Q: What does PBEsol give for Ta at the Σ3 (112)[1-10] symmetric tilt grain boundary (coherent twin) in bcc Mo (GB solute coverage = 1.37 atoms nm⁻²) (remark: the same calculation in r2SCAN missed its lab check; the solute's site lies off the boundary plane)?
A: The strongest-binding-site segregation energy, relative to the most stable site in bulk Mo (negative if bound) is 0.04 eV.